Mo2Ga3B2 in Cmmm, (010) surface / r2SCAN+rVV10 / work function 4.33 eV
Ba2BiSb2 in Immm, (110) surface / PBE / work function 3.69 eV
Hf2Se in P-3m1, (0001) surface / r2SCAN+rVV10 / work function 4.98 eV
Pt2Ga3 in P-3m1, (01-11) surface / r2SCAN+rVV10 / work function 4.53 eV